Relaxed structures from a DFT study of Zr at the coincidence interface of Cu(111) with Al-terminated wurtzite AlN(0001)

They can include metastable forms and reference structures, such as a clean host or a free molecule. Learned potentials proposed many of the starting structures, and made any amorphous part.

A slab (Al36Cu91N36Zr), relaxed in r2SCAN with the first 31 atoms held:
164
Lattice="8.849 2.1896 0 -6.3207 6.5687 0 0 0 35.53" pbc="T T F"
Al -0.415 1.694 14.159
Al 2.531 2.423 14.184
Al 5.483 3.157 14.184
Al -2.521 3.886 14.184
Al 0.422 4.619 14.184
Al 3.371 5.346 14.184
Al -4.636 6.073 14.159
Al -1.685 6.801 14.184
Al 1.267 7.539 14.159
N 2.531 8.751 14.692
N -2.099 2.185 14.769
N 0.847 2.913 14.765
N 3.795 3.642 14.85
N 1.684 5.836 14.769
N 4.637 6.56 14.765
N -3.369 7.286 14.769
N -0.42 8.023 14.765
N -1.261 5.102 14.871
Cu 2.531 8.751 16.649
Cu 6.308 2.038 16.653
Cu -1.423 2.163 16.673
Cu 3.805 2.225 16.668
Cu 1.149 2.268 16.653
Cu -0.071 4.347 16.747
Cu 2.562 4.343 16.668
Cu -2.511 4.448 16.747
Cu 5.018 4.36 16.668
Cu 1.365 6.431 16.673
Cu -1.203 6.511 16.747
Cu 3.928 6.621 16.653
Cu -3.726 6.712 16.673
Zr 0.624 4.804 4.33
Al 0.828 2.981 6.496
Al 3.698 3.698 6.537
Al -1.192 5.081 6.493
Al -0.365 7.921 6.54
Al 1.692 5.836 6.63
Al 4.609 6.554 6.567
Al 2.523 8.722 6.577
Al -2.097 2.187 6.858
Al -3.373 7.287 7.022
N 5.442 3.117 7.079
N -0.388 1.688 7.2
N 2.506 2.441 7.228
N -2.532 3.915 7.195
N -1.668 6.778 7.227
N 0.43 4.621 7.325
N 3.389 5.362 7.289
N -4.652 6.054 7.26
N 1.284 7.548 7.295
Al -0.389 1.692 9.143
Al 5.454 3.129 9.1
Al -2.529 3.914 9.134
Al 2.512 2.463 9.161
Al 0.43 4.619 9.175
Al 3.374 5.351 9.17
Al -4.659 6.047 9.196
Al -1.645 6.784 9.16
Al 1.273 7.534 9.178
N 5.898 1.459 9.748
N 3.801 3.64 9.744
N 6.734 4.364 9.663
N -3.363 7.295 9.687
N 0 0.001 9.772
N 0.842 2.913 9.777
N -1.262 5.095 9.773
N 1.694 5.833 9.787
N 4.647 6.553 9.775
Al 6.74 4.372 11.637
Al 0.845 2.914 11.681
Al 3.799 3.642 11.66
Al -1.262 5.098 11.673
Al 1.687 5.83 11.684
Al 4.641 6.554 11.682
Al -3.363 7.293 11.652
Al -0.422 8.026 11.669
Al 2.527 8.755 11.679
N -0.43 1.704 12.236
N -4.624 6.077 12.234
N 1.26 7.535 12.247
N 2.54 2.424 12.257
N 5.479 3.164 12.256
N -2.519 3.88 12.263
N 0.418 4.616 12.277
N 3.375 5.335 12.271
N -1.684 6.802 12.259
Cu 5.041 1.445 18.731
Cu -0.019 1.452 18.686
Cu 2.501 1.491 18.714
Cu 3.797 3.643 18.737
Cu 6.308 3.595 18.713
Cu 1.271 3.664 18.731
Cu 2.581 5.841 18.713
Cu 5.078 5.819 18.73
Cu -5.041 5.852 18.686
Cu 1.28 8.001 18.686
Cu -1.271 3.619 18.766
Cu 0.029 5.834 18.766
Cu -2.538 5.854 18.766
Cu 1.264 0.72 20.782
Cu -2.527 2.897 20.805
Cu 0.008 2.905 20.799
Cu 2.53 2.913 20.802
Cu 5.057 2.906 20.802
Cu 7.59 2.904 20.781
Cu -3.793 5.096 20.799
Cu -1.26 5.098 20.81
Cu 1.279 5.102 20.805
Cu 3.8 5.099 20.802
Cu -2.533 7.296 20.806
Cu 0.004 7.294 20.798
Cu 2.535 7.292 20.781
Cu 2.529 8.746 22.849
Cu -1.262 2.174 22.857
Cu 1.266 2.174 22.858
Cu 3.792 2.178 22.867
Cu 6.322 2.178 22.858
Cu -2.529 4.364 22.863
Cu 0.003 4.365 22.863
Cu 2.531 4.365 22.867
Cu 5.056 4.365 22.867
Cu -3.795 6.556 22.857
Cu -1.264 6.557 22.863
Cu 1.266 6.558 22.857
Cu 3.791 6.556 22.858
Cu -0.002 1.449 24.921
Cu 2.526 1.448 24.926
Cu 5.056 1.45 24.926
Cu -1.266 3.638 24.924
Cu 1.262 3.638 24.926
Cu 3.791 3.639 24.932
Cu 6.319 3.64 24.926
Cu -5.06 5.829 24.921
Cu -2.532 5.829 24.924
Cu -0.002 5.829 24.924
Cu 2.526 5.829 24.926
Cu 5.053 5.83 24.927
Cu 1.263 8.019 24.921
Cu 1.259 0.714 26.982
Cu -2.533 2.904 26.982
Cu -0.005 2.903 26.982
Cu 2.523 2.903 26.985
Cu 5.053 2.904 26.984
Cu 7.581 2.903 26.982
Cu -3.799 5.094 26.982
Cu -1.27 5.094 26.98
Cu 1.259 5.093 26.982
Cu 3.787 5.093 26.985
Cu -2.533 7.283 26.982
Cu -0.004 7.283 26.981
Cu 2.523 7.283 26.982
Cu -1.268 2.173 29.023
Cu 1.26 2.172 29.025
Cu 3.789 2.173 29.025
Cu 6.317 2.173 29.024
Cu -2.533 4.363 29.023
Cu -0.005 4.362 29.023
Cu 2.523 4.362 29.025
Cu 5.053 4.363 29.025
Cu -3.797 6.552 29.024
Cu -1.268 6.552 29.023
Cu 1.259 6.552 29.024
Cu 3.788 6.552 29.025
Cu 2.524 8.741 29.024

A slab (Al36Cu91N36Zr, net moment 0.1 μB), relaxed in r2SCAN with the first 31 atoms held:
164
Lattice="8.849 2.1896 0 -6.3207 6.5687 0 0 0 35.53" pbc="T T F"
Al -0.415 1.694 14.159
Al 2.531 2.423 14.184
Al 5.483 3.157 14.184
Al -2.521 3.886 14.184
Al 0.422 4.619 14.184
Al 3.371 5.346 14.184
Al -4.636 6.073 14.159
Al -1.685 6.801 14.184
Al 1.267 7.539 14.159
N 2.531 8.751 14.692
N -2.099 2.185 14.769
N 0.847 2.913 14.765
N 3.795 3.642 14.85
N 1.684 5.836 14.769
N 4.637 6.56 14.765
N -3.369 7.286 14.769
N -0.42 8.023 14.765
N -1.261 5.102 14.871
Cu 2.531 8.751 16.649
Cu 6.308 2.038 16.653
Cu -1.423 2.163 16.673
Cu 3.805 2.225 16.668
Cu 1.149 2.268 16.653
Cu -0.071 4.347 16.747
Cu 2.562 4.343 16.668
Cu -2.511 4.448 16.747
Cu 5.018 4.36 16.668
Cu 1.365 6.431 16.673
Cu -1.203 6.511 16.747
Cu 3.928 6.621 16.653
Cu -3.726 6.712 16.673
Zr 0.237 4.669 4.367
Al -2.056 2.278 6.54
Al 0.834 2.969 6.52
Al 1.648 5.79 6.52
Al -0.429 7.915 6.54
Al 2.993 0.742 6.606
Al -1.264 5.103 6.626
Al 4.662 6.523 6.606
Al 3.746 3.656 6.672
N 5.504 3.149 7.053
Al 2.531 8.751 7.079
N -0.415 1.724 7.236
N 2.509 2.418 7.234
N 3.358 5.364 7.234
N -4.593 6.063 7.201
N 1.254 7.509 7.235
N -2.537 3.896 7.299
N 0.414 4.618 7.315
N -1.698 6.802 7.299
Al 2.52 2.424 9.148
Al 5.493 3.152 9.079
Al 3.364 5.352 9.148
Al -0.423 1.748 9.171
Al -2.526 3.888 9.179
Al 0.421 4.616 9.172
Al -4.58 6.059 9.18
Al -1.684 6.803 9.179
Al 1.235 7.494 9.171
N -6.312 6.56 9.649
N 5.895 1.469 9.745
N 3.81 3.638 9.706
N 6.731 4.363 9.744
N 2.954 0.732 9.77
N 0.854 2.919 9.779
N -1.264 5.103 9.786
N 1.69 5.822 9.778
N 4.634 6.551 9.771
Al 3.801 3.64 11.641
Al 2.532 8.751 11.642
Al 5.896 1.462 11.667
Al 0.852 2.917 11.682
Al 6.737 4.37 11.666
Al -1.262 5.102 11.679
Al 1.687 5.825 11.681
Al 4.636 6.553 11.68
Al -3.364 7.296 11.679
N -0.42 1.693 12.226
N -4.635 6.075 12.231
N 1.266 7.539 12.226
N 2.543 2.433 12.265
N 5.472 3.161 12.266
N -2.523 3.885 12.271
N 0.418 4.616 12.279
N 3.374 5.33 12.265
N -1.678 6.804 12.271
Cu 5.04 1.444 18.731
Cu -0.02 1.451 18.686
Cu 2.499 1.49 18.714
Cu 3.795 3.642 18.737
Cu 6.307 3.594 18.712
Cu 1.27 3.663 18.731
Cu 2.58 5.84 18.713
Cu 5.077 5.818 18.73
Cu -5.042 5.851 18.686
Cu 1.279 8 18.686
Cu -1.273 3.618 18.765
Cu 0.029 5.833 18.766
Cu -2.54 5.853 18.766
Cu 1.261 0.717 20.782
Cu -2.53 2.894 20.805
Cu 0.006 2.902 20.799
Cu 2.528 2.91 20.802
Cu 5.055 2.904 20.802
Cu 7.587 2.901 20.781
Cu -3.796 5.093 20.799
Cu -1.262 5.095 20.81
Cu 1.277 5.1 20.806
Cu 3.797 5.096 20.802
Cu -2.535 7.293 20.806
Cu 0.001 7.291 20.798
Cu 2.533 7.289 20.781
Cu 2.525 8.742 22.849
Cu -1.266 2.17 22.857
Cu 1.263 2.17 22.858
Cu 3.789 2.174 22.867
Cu 6.318 2.174 22.858
Cu -2.532 4.36 22.863
Cu 0 4.361 22.863
Cu 2.528 4.361 22.867
Cu 5.052 4.361 22.867
Cu -3.798 6.551 22.857
Cu -1.268 6.553 22.863
Cu 1.263 6.554 22.858
Cu 3.787 6.552 22.858
Cu -0.006 1.444 24.921
Cu 2.522 1.444 24.926
Cu 5.051 1.445 24.926
Cu -1.27 3.633 24.924
Cu 1.258 3.633 24.926
Cu 3.787 3.634 24.933
Cu 6.315 3.635 24.926
Cu -5.064 5.824 24.921
Cu -2.536 5.824 24.924
Cu -0.006 5.824 24.924
Cu 2.522 5.824 24.926
Cu 5.049 5.825 24.927
Cu 1.259 8.014 24.921
Cu 1.254 0.709 26.982
Cu -2.538 2.899 26.982
Cu -0.009 2.898 26.982
Cu 2.518 2.898 26.985
Cu 5.048 2.898 26.985
Cu 7.576 2.898 26.982
Cu -3.804 5.088 26.982
Cu -1.274 5.088 26.98
Cu 1.254 5.088 26.982
Cu 3.782 5.088 26.985
Cu -2.538 7.278 26.982
Cu -0.009 7.278 26.981
Cu 2.518 7.277 26.982
Cu -1.273 2.167 29.023
Cu 1.255 2.166 29.025
Cu 3.784 2.167 29.025
Cu 6.313 2.167 29.025
Cu -2.538 4.357 29.023
Cu -0.01 4.356 29.023
Cu 2.518 4.357 29.025
Cu 5.048 4.357 29.025
Cu -3.802 6.546 29.024
Cu -1.273 6.546 29.023
Cu 1.255 6.546 29.024
Cu 3.783 6.547 29.025
Cu 2.52 8.736 29.024

A slab (Al36Cu91N36), relaxed in r2SCAN with the first 31 atoms held:
163
Lattice="8.849 2.1896 0 -6.3207 6.5687 0 0 0 35.53" pbc="T T F"
Al -0.415 1.694 14.159
Al 2.531 2.423 14.184
Al 5.483 3.157 14.184
Al -2.521 3.886 14.184
Al 0.422 4.619 14.184
Al 3.371 5.346 14.184
Al -4.636 6.073 14.159
Al -1.685 6.801 14.184
Al 1.267 7.539 14.159
N 2.531 8.751 14.692
N -2.099 2.185 14.769
N 0.847 2.913 14.765
N 3.795 3.642 14.85
N 1.684 5.836 14.769
N 4.637 6.56 14.765
N -3.369 7.286 14.769
N -0.42 8.023 14.765
N -1.261 5.102 14.871
Cu 2.531 8.751 16.649
Cu 6.308 2.038 16.653
Cu -1.423 2.163 16.673
Cu 3.805 2.225 16.668
Cu 1.149 2.268 16.653
Cu -0.071 4.347 16.747
Cu 2.562 4.343 16.668
Cu -2.511 4.448 16.747
Cu 5.018 4.36 16.668
Cu 1.365 6.431 16.673
Cu -1.203 6.511 16.747
Cu 3.928 6.621 16.653
Cu -3.726 6.712 16.673
Al 2.992 0.776 6.55
Al 0.9 2.95 6.55
Al 6.695 4.414 6.52
Al 1.652 5.794 6.501
Al 4.677 6.51 6.52
Al -0.458 7.987 6.502
Al 3.77 3.619 6.679
Al -1.262 5.101 6.896
Al 2.529 8.749 6.971
N -0.428 1.74 7.152
N 5.485 3.141 7.194
N 3.359 5.35 7.194
N -4.589 6.064 7.152
N 1.24 7.509 7.201
N 2.521 2.416 7.308
N -2.53 3.881 7.305
N 0.427 4.603 7.286
N -1.694 6.809 7.286
Al -0.428 1.742 9.136
Al 5.486 3.151 9.127
Al 3.368 5.35 9.127
Al -4.587 6.063 9.136
Al 1.236 7.506 9.148
Al 2.528 2.422 9.192
Al -2.539 3.873 9.201
Al 0.442 4.609 9.193
Al -1.688 6.823 9.193
N -6.313 6.566 9.632
N 3.804 3.65 9.737
N 5.9 1.462 9.761
N 0.844 2.91 9.776
N 6.741 4.361 9.755
N -1.26 5.103 9.754
N 1.696 5.83 9.761
N 4.625 6.557 9.755
N -3.371 7.288 9.775
Al 2.532 8.752 11.633
Al 5.9 1.459 11.677
Al 0.847 2.912 11.686
Al 3.799 3.646 11.658
Al 6.742 4.368 11.673
Al -1.261 5.103 11.672
Al 1.691 5.83 11.676
Al 4.631 6.556 11.674
Al -3.368 7.289 11.685
N -0.419 1.69 12.229
N -4.638 6.073 12.229
N 1.27 7.539 12.223
N 2.541 2.431 12.261
N 5.474 3.161 12.266
N -2.524 3.888 12.258
N 0.419 4.617 12.266
N 3.373 5.336 12.266
N -1.679 6.8 12.266
Cu 5.04 1.444 18.731
Cu -0.02 1.451 18.685
Cu 2.499 1.49 18.713
Cu 3.795 3.642 18.737
Cu 6.307 3.594 18.712
Cu 1.27 3.663 18.73
Cu 2.58 5.84 18.713
Cu 5.077 5.817 18.73
Cu -5.042 5.851 18.685
Cu 1.279 8 18.685
Cu -1.273 3.618 18.765
Cu 0.029 5.833 18.766
Cu -2.54 5.853 18.765
Cu 1.261 0.717 20.782
Cu -2.53 2.894 20.805
Cu 0.006 2.902 20.798
Cu 2.528 2.91 20.802
Cu 5.055 2.903 20.802
Cu 7.588 2.901 20.781
Cu -3.796 5.093 20.798
Cu -1.262 5.095 20.81
Cu 1.277 5.099 20.805
Cu 3.797 5.096 20.802
Cu -2.536 7.293 20.806
Cu 0.001 7.291 20.798
Cu 2.533 7.289 20.781
Cu 2.525 8.741 22.849
Cu -1.265 2.17 22.857
Cu 1.263 2.17 22.858
Cu 3.789 2.173 22.867
Cu 6.318 2.174 22.858
Cu -2.532 4.36 22.863
Cu 0 4.361 22.863
Cu 2.528 4.361 22.867
Cu 5.053 4.36 22.867
Cu -3.798 6.551 22.857
Cu -1.268 6.552 22.863
Cu 1.263 6.553 22.857
Cu 3.788 6.552 22.858
Cu -0.006 1.443 24.921
Cu 2.522 1.443 24.926
Cu 5.052 1.445 24.926
Cu -1.27 3.633 24.924
Cu 1.259 3.632 24.926
Cu 3.787 3.634 24.932
Cu 6.315 3.635 24.926
Cu -5.064 5.824 24.921
Cu -2.535 5.823 24.924
Cu -0.005 5.824 24.923
Cu 2.522 5.824 24.926
Cu 5.049 5.824 24.927
Cu 1.259 8.014 24.921
Cu 1.255 0.708 26.982
Cu -2.537 2.898 26.982
Cu -0.009 2.897 26.981
Cu 2.519 2.897 26.984
Cu 5.049 2.898 26.984
Cu 7.577 2.898 26.981
Cu -3.803 5.088 26.981
Cu -1.274 5.088 26.98
Cu 1.254 5.087 26.982
Cu 3.783 5.088 26.984
Cu -2.537 7.277 26.982
Cu -0.008 7.277 26.981
Cu 2.518 7.277 26.981
Cu -1.272 2.167 29.023
Cu 1.255 2.166 29.025
Cu 3.784 2.167 29.025
Cu 6.313 2.167 29.024
Cu -2.537 4.357 29.022
Cu -0.009 4.356 29.022
Cu 2.519 4.356 29.025
Cu 5.048 4.357 29.024
Cu -3.801 6.546 29.024
Cu -1.273 6.546 29.023
Cu 1.255 6.546 29.023
Cu 3.783 6.546 29.025
Cu 2.52 8.735 29.024
